Calculated properties

Sc,Ta-codoped polar orthorhombic HfO2 (Pca2₁) with 6.25% Sc and 6.25% Ta on the cation sites, stress-free, one quasi-random Hf28Sc2Ta2O64 cell, uniform polarization reversal with oxygen crossing the cation planes, through Pbcm
functional: HSE06 on r2SCAN+rVV10 geometries
theoretical band gap (at the transition state): 5.3 eV

perovskite SrTiO3:La,Al (1 La_Sr + 1 Al_Ti per 4 f.u.), lowest arrangement found, (110) film at +2% biaxial strain, space group P1
functional: HSE06 on r2SCAN+rVV10 geometries
remark: not checked against measurements; for one orientation of the dopants
theoretical band gap: 3.5 eV

Hf-doped rocksalt Al0.75Sc0.25N with Hf on 6.25% of cation sites and charge-compensating cation vacancies on 2.08%, stress-free, one quasi-random Al32Sc12Hf3N48 cell
functional: HSE06 on r2SCAN+rVV10 geometries
remark: this method missed its lab check
theoretical band gap (counting any defect levels): 2.3 eV

polar o-ZrO2 with 6.25% of the cations replaced by Si, (111) film at -1% biaxial strain, one quasi-random Zr30Si2O64 cell, uniform polarization reversal with the polar and spacer layers swapping roles
functional: HSE06 on r2SCAN+rVV10 geometries
theoretical band gap (at the transition state): 5.8 eV

perovskite BaTiO3 with 5 Ti replaced by Hf in a supercell of 8 formula units, one quasi-random cell, stress-free, space group Pm
functional: LDA
remark: not checked against measurements
theoretical band gap: 2.6 eV

sphalerite-type AlN with Ca and Zr occupying 12.5% and 12.5% of the cation sublattice, respectively, stress-free, one quasi-random Al36Ca6Zr6N48 cell
functional: HSE06 on r2SCAN+rVV10 geometries
remark: this method missed its lab check
theoretical band gap (counting any defect levels): 2.8 eV

perovskite SrTiO3 with 1 Ti replaced by Zr in a supercell of 4 formula units, (111) film at 0% biaxial strain, space group P1
functional: r2SCAN+rVV10
remark: not checked against measurements; for one orientation of the dopants
theoretical band gap: 2.6 eV

polar orthorhombic (Pca21) ZrO2 with Ca on 3.12% of the cation sites and compensating vacancies on 1.56% of the O sites, (111) film at 0% biaxial strain, one quasi-random Zr31CaO63 cell
functional: HSE06 on r2SCAN+rVV10 geometries
remark: not checked against measurements
theoretical band gap (counting any defect levels): 5.0 eV

charge-compensated Co-doped tetragonal Hf0.5Zr0.5O2 (P42/nmc) with Co on 6.25% of cation sites and vacancies on 3.12% of O sites, stress-free, one quasi-random Hf15Zr15Co2O62 cell
functional: PBEsol
remark: not checked against measurements
theoretical band gap (counting any defect levels): 0.9 eV

polar o-HfO2 with 6.25% of the cations replaced by Ti, clamped to the polar phase's (001) plane at +3% biaxial strain, in its own lowest orientation, one quasi-random Hf30Ti2O64 cell
functional: HSE06 on r2SCAN+rVV10 geometries
remark: not checked against measurements
theoretical band gap (counting any defect levels): 4.8 eV

stack of two identically oriented HfS2 monolayers in the AbC BcA arrangement, sites lettered from the bottom, anions in capitals
functional: optB86b-vdW
remark: not checked against measurements
theoretical band gap: 1.0 eV

monoclinic (P21/c) ZrO2 with Y on 12.5% of the cation sites, Ge on 6.25% of the cation sites and compensating vacancies on 3.12% of the O sites, stress-free, one quasi-random Zr26Y4Ge2O62 cell
functional: HSE06
remark: not checked against measurements
theoretical band gap (counting any defect levels): 5.1 eV

monoclinic (P21/c) Hf0.5Zr0.5O2 with Mn on 3.12% of the cation sites and compensating vacancies on 1.56% of the O sites, stress-free, one quasi-random Zr16Hf15MnO63 cell
functional: r2SCAN+rVV10
remark: not checked against measurements
theoretical band gap (counting any defect levels): 2.3 eV

monoclinic ZrO2, space group P21/c, with Sc on 3.12% and Ta on 3.12% of cation sites, stress-free, one quasi-random Zr30ScTaO64 cell
functional: HSE06 on r2SCAN+rVV10 geometries
remark: not checked against measurements
theoretical band gap (counting any defect levels): 5.1 eV

Sc-doped rocksalt GaN with 4.17% of the cation sites substituted, stress-free, one quasi-random Ga46Sc2N48 cell
functional: PBEsol
remark: the same calculation in HSE06 missed its lab check
theoretical band gap (counting any defect levels): 0.6 eV

rutile TiO2 with 1 Mg for Ti and 2 interstitial H in 8 formula units, lowest arrangement found, stress-free, space group Cm
functional: r2SCAN+rVV10
remark: not checked against measurements
theoretical band gap: 2.8 eV

a 4-layer stack of InSe in AbbA BccB CbbC BccB stacking, sites lettered from the bottom, anions in capitals
functional: HSE06 on r2SCAN+rVV10 geometries
remark: not checked against measurements
theoretical band gap: 1.5 eV

zinc blende Al0.75Sc0.25N with Ge on 6.25% of the cation sites and compensating vacancies on 2.08% of the cation sites, stress-free, one quasi-random Al32Sc12Ge3N48 cell
functional: HSE06 on r2SCAN+rVV10 geometries
remark: this method missed its lab check
theoretical band gap (counting any defect levels): 3.0 eV

Al0.67Sc0.33N in the sodium chloride structure with Mg occupying 6.25% of the cation positions and 2.08% of the N positions left vacant to balance the charge, stress-free, one quasi-random Al29Sc16Mg3N47 cell
functional: PBEsol
remark: the same calculation in HSE06 missed its lab check
theoretical band gap (counting any defect levels): 0.8 eV

Ca and Zr co-doped wurtzite AlN (8.33% and 8.33% of cation sites, respectively), (0001) film at 0% biaxial strain, one quasi-random Al40Ca4Zr4N48 cell
functional: HSE06 on r2SCAN+rVV10 geometries
remark: this method missed its lab check
theoretical band gap (counting any defect levels): 3.5 eV

tetragonal (P42/nmc) ZrO2 with Ga on 12.5% of the cation sites and compensating vacancies on 3.12% of the O sites, clamped to the polar phase's (001) plane at 0% biaxial strain, in its own lowest orientation, one quasi-random Zr28Ga4O62 cell
functional: HSE06 on r2SCAN+rVV10 geometries
remark: not checked against measurements; the tetragonal cell is distorted, and is tetragonal only on average
theoretical band gap (counting any defect levels): 5.4 eV

monoclinic Al:HfO2 (space group P21/c) with 6.25% Al on the cation sublattice, 1.56% compensating vacancies on the O sublattice and sequential dopant filling of adjacent cation layers perpendicular to the polar phase's c axis, stress-free, Hf30Al2O63 cell
functional: HSE06 on r2SCAN+rVV10 geometries
remark: not checked against measurements
theoretical band gap (counting any defect levels): 5.7 eV

wurtzite Al0.75Sc0.25N doped with 8.33% B on the cation sites, (0001) film at 0% biaxial strain, one quasi-random Al32Sc12B4N48 cell
functional: HSE06 on r2SCAN+rVV10 geometries
remark: this method missed its lab check
theoretical band gap (counting any defect levels): 3.4 eV

h-BN-like GaN with 16.7% La substitution on the cation sublattice, layers constrained to be planar, clamped to the wurtzite phase's (0001) plane at +1% biaxial strain, one quasi-random Ga40La8N48 cell
functional: PBEsol
remark: the same calculation in HSE06 missed its lab check
theoretical band gap (counting any defect levels): 1.0 eV